DFT results

| Crystal | Case | Theory | Remark | Reaction energy without zero-point or thermal corrections [eV] | Reaction free energy at 200 °C with each gas at 1 bar [eV] | Reaction free energy at 300 °C with each gas at 1 bar [eV] | Reaction free energy at 400 °C with each gas at 1 bar [eV] |
|---|---|---|---|---|---|---|---|
| reaction Rh(Me-amd)(CO)2(g) → Rh(s) + CH3NC(CH3)NCH2(g) + 2 CO(g) + 1/2 H2(g) | Me-amd: N,N'-dimethylacetamidinate | rev-vdW-DF2 | this method missed its lab check, putting depositions too far uphill | 2.49 | 0.56 | 0.22 | -0.12 |
| reaction Sc(Me-amd)Cp2(g) + SiH4(g) → ScSi(s) + 5/2 CpH(g) + 3/2 HCN(g) + 13/4 H2(g) + 1/4 N2(g) | Me-amd: N,N'-dimethylacetamidinate | RPBE//rev-vdW-DF2 | this method missed its lab check, putting depositions too far uphill | 4.75 | 0.59 | -0.15 | -0.89 |
| reaction Ni(iPr-dad)2(g) + SiCl4(g) + 8 H2(g) → NiSi(s) + 4 CH3CHCH2(g) + 2 C2H4(g) + 4 HCl(g) + 4 NH3(g) | iPr-dad: 1,4-diisopropyl-1,4-diazabutadiene | RPBE//rev-vdW-DF2 | this method missed its lab check, putting depositions too far uphill | -0.68 | -4.54 | -5.46 | -6.36 |
| reaction 5 Ti(C6H6)2(g) + 3 SiH3CH3(g) → Ti5Si3(s) + 10 C6H6(g) + 3/2 C2H4(g) + 6 H2(g) | - | optB88-vdW//rev-vdW-DF2 | this method missed its lab check, putting depositions too far uphill | -3.33 | -9.22 | -10.37 | -11.52 |
| reaction NiCp2(g) + 5 AlH3(N(CH3)3)(g) → NiAl3(s) + 2 AlCp(g) + 5 N(CH3)3(g) + 15/2 H2(g) | - | RPBE//rev-vdW-DF2 | this method missed its lab check, putting depositions too far uphill | -2.12 | -7.36 | -8.37 | -9.39 |
| formation of solid Mo₅Si₃ via 5 Mo(N(CH₃)₂)4(g) + 3 SiH₃CH₃(g) → Mo₅Si₃(s) + 20 CH₃NCH₂(g) + 13 H₂(g) + 3 CH₄(g) | - | optB88-vdW//rev-vdW-DF2 | this method missed its lab check, putting depositions too far uphill | 13.09 | -9.07 | -12.99 | -16.93 |
| reaction ZrCpCl3(g) + Si2H6(g) → ZrSi2(s) + CpH(g) + H2(g) + 3 HCl(g) | - | RPBE//rev-vdW-DF2 | this method missed its lab check, putting depositions too far uphill | 3.27 | 1.59 | 1.26 | 0.93 |
| reaction MoH2Cp2(g) + 2 SiH3N(CH3)2(g) → MoSi2(s) + 2 CpH(g) + 2 CH3NCH2(g) + 4 H2(g) | - | rev-vdW-DF2 | this method missed its lab check, putting depositions too far uphill | 1.37 | -2.12 | -2.76 | -3.40 |